Computed values

Formula & Symmetry & System & Functional & Substitutional energy [eV] \\
\hline
orthorhombic AgAlSSe & No. 24 & Ge atom occupying an Al lattice site (Ge_Al), 1 in every 8 substituted & r2SCAN+D3(BJ) & 3.10 \\